Computed values

With r2SCAN, we obtain for Ti4Co7Ge4 [P-43m] a net magnetic moment μ of 0.37 μB per atom.

With r2SCAN, we obtain for BiTiRuO6 [P312, trigonal] a net magnetic moment μ of 0.00 μB per atom.

With r2SCAN+rVV10, we obtain for Cs3KAu4 [P4/mmm, tetragonal] a net magnetic moment μ of 0.00 μB per atom.

Calculations on RuPd [P4/nmm, tetragonal] with r2SCAN yield a net magnetic moment μ of 0.00 μB per atom.

With r2SCAN+rVV10, we obtain for Na6HgTe3 [I4/mmm, tetragonal] a net magnetic moment μ of 0.00 μB per atom.

With r2SCAN, we obtain for BaAg4PbGe2S8 [C2, monoclinic] a net magnetic moment μ of 0.00 μB per atom.

Calculations on Ca2LaRu2O7 [Cmc21, orthorhombic] with r2SCAN+rVV10 (remark: the magnetic order is undecided) yield a net magnetic moment μ of 0.00 μB per atom.

Calculations on Pb2BiTe4 [R-3m, rhombohedral] with r2SCAN+rVV10 yield a net magnetic moment μ of 0.00 μB per atom.

Calculations on ScGe2VSe6 [F222, orthorhombic] with r2SCAN+rVV10 yield a net magnetic moment μ of 0.00 μB per atom.

With r2SCAN, we obtain for Ta4MoFe [P4/mmm] a net magnetic moment μ of 0.00 μB per atom.

Calculations on AlB2-type TiB2 [P6/mmm] with revTPSS yield a net magnetic moment μ of 0.00 μB per atom.

With r2SCAN0, we obtain for Ba7Ca8SnO16 [Pmc21] a net magnetic moment μ of 0.00 μB per atom.

Calculations on Ba7AgAl17Se32 [P1] with r2SCAN yield a net magnetic moment μ of 0.00 μB per atom.

With r2SCAN, we obtain for CuIn2PS2 [I-4m2, tetragonal] a net magnetic moment μ of 0.00 μB per atom.

Calculations on Rb2Cd2BrCl5 [Pmc21, orthorhombic] with r2SCAN+rVV10 yield a net magnetic moment μ of 0.00 μB per atom.

With PBE0, we obtain for SrSi4O9 [P21, monoclinic] a net magnetic moment μ of 0.00 μB per atom.

Calculations on Na3BeZn2P3 [Cmcm] with r2SCAN yield a net magnetic moment μ of 0.00 μB per atom.

Calculations on Ru2TlP2 [I4/mmm] with r2SCAN yield a net magnetic moment μ of 0.00 μB per atom.

With r2SCAN, we obtain for NiZn3 [Cm] a net magnetic moment μ of 0.00 μB per atom.

Calculations on Tb5SiSe4 [I4/m, tetragonal] with r2SCAN (remark: 4f moments left out) yield a net magnetic moment μ of 0.00 μB per atom.

Calculations on MnGa4Al [I4/mcm, tetragonal] with r2SCAN yield a net magnetic moment μ of 0.00 μB per atom.

With r2SCAN, we obtain for MgCuGa2 [Pnma, orthorhombic] a net magnetic moment μ of 0.00 μB per atom.

Calculations on LuGaZrSn4O13 [C2/m] with HSE06 yield a net magnetic moment μ of 0.00 μB per atom.

With LDA, we obtain for LiRhAl2 [Fm-3m, cubic] a net magnetic moment μ of 0.00 μB per atom.